Calculated properties

RPA@r2SCAN predicts that HfZr3Se4H8 (space group R3m, no. 160) has an excess enthalpy over a mechanical mixture of R3m HfSeH2 and R3m ZrSeH2 of -0.818 meV/atom. RPA@r2SCAN predicts that Hf3ZrSe4H8 (space group R3m, no. 160) has an excess enthalpy over a mechanical mixture of R3m HfSeH2 and R3m ZrSeH2 of -0.354 meV/atom.